DFT results

When HNMe2 adsorbed on Si0.5Ge0.5(100)-(2×1), with one Cl on each dimer atom (molecular adsorbate, areal density 0.82 nm⁻²) is calculated with r²SCAN+rVV10 (remark: one random arrangement of the alloy; a bond of the surface opens), the surface preparation energy (distortion to the adsorption geometry) is 1.80 eV, the deformation energy of the adsorbate is 0.10 eV, the interaction energy of the strained adsorbate and surface in the distortion/interaction analysis is -2.49 eV and the dispersion component of the adsorption energy from the nonlocal correlation functional is -0.41 eV. When HfCl4 adsorbed on Ge(111), with one Cl on each top Ge atom (coverage 0.80 per nm², intact) is calculated with r²SCAN+rVV10, the surface preparation energy (distortion to the adsorption geometry) is 0.00 eV, the deformation energy of the adsorbate is 0.00 eV, the interaction energy of the strained adsorbate and surface in the distortion/interaction analysis is -0.33 eV, the dispersion component of the adsorption energy from the nonlocal correlation functional is -0.24 eV, the zero-point energy change upon adsorption (ΔZPE) is 0.01 eV and the highest adsorbate harmonic frequency is 398 cm⁻¹. We ran r²SCAN+rVV10 on SiMeCl3 adsorbed on bare Co(0001) (molecular adsorbate, areal density 1.19 nm⁻²) (remark: at best metastable, as a reacted form is lower in r2SCAN+rVV10) and found that its surface preparation energy (distortion to the adsorption geometry) is 0.03 eV, its deformation energy of the adsorbate is 0.01 eV, its interaction energy of the strained adsorbate and surface in the distortion/interaction analysis is -0.61 eV and its dispersion component of the adsorption energy from the nonlocal correlation functional is -0.44 eV. When AlEt3 adsorbed on AlN(0001), with NH2 on three in four of the top Al atoms and NH3 on the rest (molecular adsorbate, areal density 1.00 nm⁻²) is calculated with r²SCAN+rVV10 (remark: the slab has an unscreened polarization field), the surface preparation energy (distortion to the adsorption geometry) is 0.45 eV, the deformation energy of the adsorbate is 0.67 eV, the interaction energy of the strained adsorbate and surface in the distortion/interaction analysis is -2.36 eV and the dispersion component of the adsorption energy from the nonlocal correlation functional is -0.55 eV. We ran r²SCAN+rVV10 on CoCp(CO)2 adsorbed on a free monolayer of MoS2 (molecular adsorbate, areal density 0.72 nm⁻²) and found that its surface preparation energy (distortion to the adsorption geometry) is 0.00 eV, its deformation energy of the adsorbate is 0.00 eV, its interaction energy of the strained adsorbate and surface in the distortion/interaction analysis is -0.53 eV and its dispersion component of the adsorption energy from the nonlocal correlation functional is -0.40 eV. We ran r²SCAN+rVV10 on Zr(NEtMe)4 adsorbed on bare α-Al2O3(0001) (molecular adsorbate, areal density 0.73 nm⁻²) and found that its surface preparation energy (distortion to the adsorption geometry) is 1.55 eV, its deformation energy of the adsorbate is 3.95 eV, its interaction energy of the strained adsorbate and surface in the distortion/interaction analysis is -11.78 eV and its dispersion component of the adsorption energy from the nonlocal correlation functional is -1.25 eV. We ran r²SCAN+rVV10 on OsO4 on an otherwise clean Cu(111) surface (molecular adsorbate, areal density 1.14 nm⁻²) and found that its surface preparation energy (distortion to the adsorption geometry) is 0.22 eV, its deformation energy of the adsorbate is 3.06 eV, its interaction energy of the strained adsorbate and surface in the distortion/interaction analysis is -4.79 eV, its dispersion component of the adsorption energy from the nonlocal correlation functional is -0.48 eV, its zero-point energy change upon adsorption (ΔZPE) is -0.06 eV and its highest adsorbate harmonic frequency is 998 cm⁻¹. When NH3 on clean IrO2(110) (molecular adsorbate, areal density 0.83 nm⁻²) is calculated with r²SCAN+rVV10 (remark: the thin slab distorts), the surface preparation energy (distortion to the adsorption geometry) is 0.10 eV, the deformation energy of the adsorbate is 0.02 eV, the interaction energy of the strained adsorbate and surface in the distortion/interaction analysis is -2.76 eV, the dispersion component of the adsorption energy from the nonlocal correlation functional is -0.19 eV, the zero-point energy change upon adsorption (ΔZPE) is 0.15 eV and the highest adsorbate harmonic frequency is 3527 cm⁻¹.